Calculated properties

With r²SCAN, we obtain for triclinic Ba10Bi7Sb3O30 in P-1 a formation energy of -2.14 eV per atom. Calculations on orthorhombic Y3MgAgAu2Ga2 in Amm2 with r²SCAN yield a formation energy of -0.70 eV per atom. With r²SCAN, we obtain for cubic Rb2NpPuO6 in Fm-3m a formation energy of -2.91 eV per atom. Calculations on Ti5Si in R32 with r²SCAN yield a formation energy of -0.30 eV per atom. With r²SCAN, we obtain for Fe5Si in P4/mmm a formation energy of -0.10 eV per atom. Calculations on tetragonal SrCoIn5 in P4/mmm with r²SCAN yield a formation energy of -0.20 eV per atom. Calculations on monoclinic K2HgAuCl6 in C2/m with r2SCAN+rVV10 yield a formation energy of -1.31 eV per atom. With r2SCAN+rVV10, we obtain for hexagonal Y6CuTe2 in P-62m a formation energy of -0.75 eV per atom. With r²SCAN, we obtain for Mg2TiSnO6 in R3 a formation energy of -2.75 eV per atom. With r²SCAN, we obtain for trigonal La2Au6Ga in P-3m1 a formation energy of -0.70 eV per atom. Calculations on Cr2Se3S in P3m1 with r2SCAN+rVV10 yield a formation energy of -0.58 eV per atom. Calculations on monoclinic Hf2Zr3Co2 in C2/m with r²SCAN yield a formation energy of -0.15 eV per atom. Calculations on YCuGa2 in R-3m with r²SCAN yield a formation energy of -0.55 eV per atom. Calculations on orthorhombic Ag2HgGeSe2S2 in Fmm2 with r2SCAN+rVV10 yield a formation energy of -0.24 eV per atom. Calculations on tetragonal TaNiIrAl in I-4m2 with r²SCAN yield a formation energy of -0.65 eV per atom. Calculations on monoclinic Na3BiSc2Te6 in C2/m with r2SCAN+rVV10 yield a formation energy of -1.15 eV per atom. With r²SCAN, we obtain for tetragonal ThIr2Zn2 in P4/mmm a formation energy of -0.65 eV per atom. With r²SCAN, we obtain for hexagonal LaRh4Cu in P-6m2 a formation energy of -0.38 eV per atom. Calculations on rhombohedral NiTi3V2(PO4)6 in R3 with r2SCAN+U yield a formation energy of -2.64 eV per atom. With r²SCAN, we obtain for monoclinic CrMnCo4 in C2/m a formation energy of 0.08 eV per atom. Calculations on trigonal InNb6S8 in P-3 with r²SCAN yield a formation energy of -1.22 eV per atom. With r²SCAN, we obtain for orthorhombic La2Ga in Pnma a formation energy of -0.49 eV per atom. Calculations on tetragonal CuMnGaO4 in P4122 with r2SCAN+U yield a formation energy of -1.69 eV per atom. With r²SCAN, we obtain for tetragonal PaRuAsH in P4/nmm a formation energy of -0.74 eV per atom.